Relaxed structures from a DFT study of Hf on La's site next to Si on La's site in La2O3 (P-3m1)

They can include metastable forms and reference structures, such as a clean host or a free molecule. Learned potentials proposed many of the starting structures, and made any amorphous part.

A periodic cell (HfLa46O72Si, charge +2), relaxed in HSE06:
120
Lattice="0 13.5758 0 11.757 -6.7879 0 0 -6.7879 -12.2783" pbc="T T T"
O 3.529 -4.721 -11.49
O 1.932 6.086 -11.491
O 9.902 -8.006 -11.431
O 0.334 -4.718 -11.426
O 1.876 -1.225 -11.427
O 9.844 -1.035 -11.381
O 0.002 2.247 -11.379
O 7.957 2.216 -11.443
O 3.899 2.307 -11.383
O 5.8 -7.867 -11.278
O 7.803 -4.538 -11.34
O 5.868 -1.118 -11.335
La 9.793 -5.704 -10.769
La 5.752 -5.577 -10.781
La 1.957 1.069 -10.785
La 5.912 1.176 -10.768
La 3.795 4.598 -10.791
La 7.816 -9.049 -10.716
La 3.902 -2.317 -10.737
La 7.873 -2.229 -10.743
La 0.046 4.549 -10.74
La -0.001 -2.336 -10.627
La 9.853 1.166 -10.65
Hf 2.009 -5.684 -10.422
O 9.948 -10.288 -9.322
O 3.519 -6.548 -9.297
O 1.938 -3.849 -9.28
O 5.645 -3.469 -9.341
O 1.93 3.598 -9.334
O 0.384 7.028 -9.257
O 7.929 -6.862 -9.184
O 9.833 -3.333 -9.23
O 0.031 -0.086 -9.241
O 3.817 -0.035 -9.223
O 7.927 0.05 -9.246
O 5.99 3.346 -9.249
La 9.837 -7.904 -7.685
La 7.836 -4.587 -7.711
La 11.715 -4.45 -7.69
La 9.695 -1.189 -7.657
La 5.772 -1.125 -7.697
La 7.843 2.197 -7.706
La 3.935 2.31 -7.72
La 6.013 5.609 -7.683
La 3.885 -4.524 -7.638
La 1.937 -0.981 -7.632
La 1.952 5.7 -7.628
La 0.053 8.995 -7.593
O 5.856 -5.698 -7.107
O 9.824 -5.634 -7.055
O 0.059 -2.293 -7.079
O 7.729 -2.298 -7.129
O 5.857 1.124 -7.082
O 9.818 1.079 -7.052
O 1.93 1.26 -7.061
O 7.902 4.452 -7.069
O 3.984 4.585 -7.132
O 3.828 -2.256 -7.043
O 11.721 -2.218 -7.04
O 1.991 7.936 -6.844
O 9.771 -7.909 -5.319
O 7.82 -4.58 -5.31
O 9.737 -1.151 -5.278
O 5.768 -1.091 -5.266
O 7.84 2.214 -5.259
O 3.921 2.272 -5.31
O 6.02 5.688 -5.265
O 3.96 -4.504 -5.168
O 11.728 -4.489 -5.182
O 1.956 -1.001 -5.243
O 1.936 5.666 -5.235
O 11.725 2.155 -5.111
La 5.892 -5.657 -4.595
La -0.001 -2.274 -4.594
La 7.752 -2.288 -4.596
La 3.843 -2.234 -4.573
La 11.735 -2.235 -4.554
La 9.75 1.07 -4.578
La 5.848 1.155 -4.594
La 7.894 4.468 -4.59
La 3.969 4.564 -4.61
La 9.8 -5.68 -4.547
La 1.945 1.246 -4.525
La 2.001 7.906 -4.509
O 2.335 3.652 -3.165
O 11.598 -7.229 -3.142
O 9.389 -3.188 -3.109
O 5.911 3.408 -3.087
O 3.966 6.726 -3.06
O 1.955 10.256 -3.085
O 5.909 -3.344 -3.007
O 7.769 -0.019 -3.024
O 3.789 0.122 -2.986
O 9.758 3.451 -3.01
O 11.716 -0.281 -2.929
O 8.037 6.907 -2.931
La 7.906 -4.454 -1.581
La 9.766 -1.241 -1.573
La 1.832 -1.003 -1.62
La 3.761 2.292 -1.603
La 1.966 5.537 -1.593
La 9.864 5.684 -1.577
La 5.837 -1.088 -1.514
O 1.323 1.487 -1.517
La 7.807 2.276 -1.527
La 11.74 2.251 -1.527
La 5.887 5.669 -1.511
La 3.925 9.093 -1.538
O 11.748 -2.925 -0.955
O 10.354 -5.315 -0.936
O 3.82 -2.199 -0.881
O 9.778 1.096 -0.901
O 5.787 1.203 -0.858
O 1.964 7.87 -0.946
O 5.892 7.955 -0.892
O 7.752 -2.211 -0.779
Si 0.065 2.219 -0.793
O 3.967 4.497 -0.802
O 7.858 4.548 -0.846
O 0.049 11.277 -0.807

A periodic cell (HfLa46O72Si, charge +2), relaxed in DD-r2SCAN (22.5% exact exchange):
120
Lattice="0 13.59 0 11.7693 -6.795 0 0 -6.795 -12.2225" pbc="T T T"
O 9.922 -8.017 -11.368
O 0.346 -4.728 -11.38
O 3.531 -4.732 -11.431
O 1.88 -1.228 -11.361
O 7.974 2.214 -11.38
O 1.938 6.098 -11.431
O 7.812 -4.544 -11.284
O 5.87 -1.125 -11.276
O 9.856 -1.033 -11.316
O 0.004 2.258 -11.324
O 3.907 2.307 -11.327
O 5.813 -7.879 -11.222
La 7.832 -9.061 -10.657
La 9.808 -5.704 -10.71
La 5.768 -5.591 -10.716
La 3.905 -2.324 -10.676
La 7.878 -2.236 -10.68
La 1.959 1.079 -10.725
La 5.919 1.171 -10.707
La 0.048 4.557 -10.681
La 3.812 4.596 -10.725
La 0.008 -2.345 -10.569
La 9.875 1.166 -10.591
Hf 2.016 -5.691 -10.378
O 9.952 -10.293 -9.268
O 5.677 -3.468 -9.286
O 1.937 3.576 -9.285
O 7.922 -6.859 -9.154
O 3.524 -6.556 -9.249
O 1.941 -3.853 -9.239
O 9.841 -3.343 -9.196
O 0.03 -0.067 -9.194
O 3.834 -0.029 -9.18
O 7.92 0.044 -9.195
O 5.979 3.358 -9.211
O 0.381 7.037 -9.217
La 9.846 -7.912 -7.656
La 7.841 -4.589 -7.683
La 11.732 -4.464 -7.665
La 5.789 -1.125 -7.67
La 7.854 2.202 -7.667
La 3.935 2.308 -7.688
La 6.011 5.617 -7.656
La 3.89 -4.531 -7.592
La 9.715 -1.188 -7.625
La 1.946 -0.985 -7.598
La 1.953 5.706 -7.589
La 0.054 9.004 -7.552
O 5.859 -5.705 -7.071
O 0.061 -2.293 -7.054
O 7.748 -2.298 -7.096
O 3.983 4.589 -7.1
O 9.83 -5.641 -7.029
O 3.839 -2.259 -7.013
O 11.736 -2.224 -7.014
O 5.866 1.129 -7.049
O 9.829 1.082 -7.021
O 1.934 1.253 -7.027
O 7.905 4.462 -7.044
O 1.993 7.943 -6.804
O 9.781 -7.919 -5.294
O 7.827 -4.584 -5.28
O 3.922 2.27 -5.275
O 11.742 -4.497 -5.168
O 5.781 -1.093 -5.238
O 9.755 -1.15 -5.248
O 1.962 -1.007 -5.21
O 7.85 2.222 -5.221
O 1.936 5.672 -5.2
O 6.021 5.692 -5.234
O 3.964 -4.51 -5.122
O 11.738 2.161 -5.077
La 11.768 -9.069 -4.569
La 5.904 -5.665 -4.559
La 7.767 -2.289 -4.574
La 5.852 1.154 -4.566
La 7.903 4.483 -4.56
La 3.971 4.564 -4.586
La 9.816 -5.679 -4.519
La 11.747 -2.25 -4.518
La 3.855 -2.232 -4.54
La 9.763 1.07 -4.539
La 1.935 1.245 -4.485
La 1.999 7.91 -4.467
O 2.316 3.649 -3.156
O 11.614 -7.213 -3.139
O 9.428 -3.207 -3.107
O 5.9 3.41 -3.057
O 1.95 10.271 -3.052
O 5.922 -3.347 -2.988
O 7.788 -0.026 -3.006
O 3.811 0.105 -2.969
O 9.78 3.459 -2.99
O 3.964 6.725 -3.031
O 11.732 -0.261 -2.915
O 8.03 6.9 -2.923
La 7.921 -4.463 -1.571
La 9.784 -1.242 -1.562
La 1.842 -1.008 -1.612
La 3.774 2.292 -1.597
La 1.971 5.544 -1.582
La 9.876 5.694 -1.566
La 5.847 -1.093 -1.51
O 1.325 1.49 -1.521
La 7.817 2.277 -1.519
La 11.756 2.259 -1.529
La 5.893 5.67 -1.508
La 3.932 9.1 -1.534
O 11.766 -2.937 -0.954
O 10.377 -5.32 -0.935
O 3.828 -2.204 -0.873
O 9.79 1.095 -0.899
O 5.797 1.202 -0.852
O 1.968 7.878 -0.942
O 5.906 7.962 -0.89
O 7.771 -2.22 -0.776
Si 0.073 2.218 -0.796
O 3.967 4.496 -0.794
O 7.871 4.553 -0.843
O 0.048 11.299 -0.802

A periodic cell (HfLa46O72Si, charge +2), relaxed in r2SCAN:
120
Lattice="0 13.632 0 11.8057 -6.816 0 0 -6.816 -12.2535" pbc="T T T"
O 3.541 -4.747 -11.464
O 1.944 6.118 -11.463
O 9.953 -8.042 -11.394
O 0.352 -4.746 -11.413
O 1.886 -1.231 -11.387
O 7.998 2.221 -11.409
O 0.005 2.265 -11.355
O 3.919 2.315 -11.356
O 7.836 -4.559 -11.312
O 5.887 -1.128 -11.304
O 9.886 -1.038 -11.341
O 5.832 -7.904 -11.249
La 1.965 1.084 -10.75
La 3.823 4.611 -10.751
La 7.857 -9.091 -10.681
La 9.839 -5.722 -10.735
La 5.785 -5.608 -10.742
La 3.917 -2.333 -10.701
La 7.901 -2.244 -10.703
La 5.937 1.175 -10.732
La 0.049 4.571 -10.706
La 0.009 -2.355 -10.596
La 9.907 1.169 -10.618
Hf 2.024 -5.709 -10.403
O 9.988 -10.329 -9.298
O 3.536 -6.576 -9.271
O 1.947 -3.866 -9.26
O 5.69 -3.481 -9.315
O 1.942 3.589 -9.312
O 7.949 -6.879 -9.173
O 9.872 -3.358 -9.217
O 0.03 -0.061 -9.215
O 3.846 -0.024 -9.201
O 7.94 0.044 -9.216
O 5.999 3.365 -9.234
O 0.384 7.058 -9.237
La 9.877 -7.934 -7.677
La 7.867 -4.605 -7.703
La 11.767 -4.479 -7.685
La 5.806 -1.126 -7.692
La 7.878 2.207 -7.689
La 3.947 2.314 -7.708
La 6.029 5.635 -7.679
La 3.902 -4.544 -7.613
La 9.745 -1.192 -7.648
La 1.951 -0.987 -7.621
La 1.959 5.724 -7.609
La 0.056 9.031 -7.574
O 5.877 -5.722 -7.088
O 0.06 -2.3 -7.073
O 7.771 -2.306 -7.117
O 5.883 1.133 -7.064
O 7.931 4.474 -7.064
O 3.996 4.603 -7.119
O 9.861 -5.659 -7.042
O 3.85 -2.265 -7.03
O 11.772 -2.231 -7.03
O 9.859 1.085 -7.038
O 1.939 1.258 -7.044
O 2.001 7.968 -6.818
O 9.81 -7.943 -5.308
O 7.851 -4.599 -5.292
O 9.785 -1.154 -5.263
O 5.799 -1.096 -5.253
O 3.933 2.276 -5.286
O 6.041 5.709 -5.251
O 11.777 -4.511 -5.176
O 1.967 -1.008 -5.223
O 7.874 2.228 -5.233
O 1.941 5.69 -5.213
O 3.977 -4.523 -5.133
O 11.774 2.167 -5.09
La 11.804 -9.098 -4.579
La 5.923 -5.684 -4.569
La 7.79 -2.296 -4.584
La 5.87 1.158 -4.574
La 7.927 4.496 -4.571
La 3.985 4.58 -4.596
La 9.846 -5.698 -4.526
La 11.784 -2.256 -4.527
La 3.866 -2.237 -4.55
La 9.794 1.072 -4.549
La 1.94 1.249 -4.493
La 2.006 7.935 -4.475
O 2.325 3.666 -3.163
O 11.643 -7.238 -3.147
O 9.454 -3.215 -3.114
O 5.919 3.422 -3.065
O 1.955 10.307 -3.061
O 5.943 -3.354 -2.992
O 7.81 -0.029 -3.014
O 3.825 0.104 -2.977
O 9.809 3.471 -2.996
O 3.98 6.744 -3.041
O 11.766 -0.261 -2.923
O 8.054 6.918 -2.931
La 7.945 -4.478 -1.576
La 9.815 -1.247 -1.567
La 1.85 -1.012 -1.616
La 3.786 2.299 -1.603
La 1.975 5.561 -1.587
La 9.905 5.711 -1.57
La 5.866 -1.097 -1.515
O 1.329 1.494 -1.542
La 7.842 2.284 -1.524
La 11.791 2.266 -1.535
La 5.911 5.688 -1.513
La 3.945 9.129 -1.539
O 11.801 -2.942 -0.964
O 10.405 -5.339 -0.945
O 3.84 -2.211 -0.875
O 9.821 1.098 -0.902
O 5.816 1.206 -0.855
O 1.975 7.903 -0.946
O 5.924 7.987 -0.892
O 7.797 -2.228 -0.776
Si 0.073 2.225 -0.806
O 3.978 4.509 -0.796
O 7.894 4.566 -0.842
O 0.049 11.335 -0.804
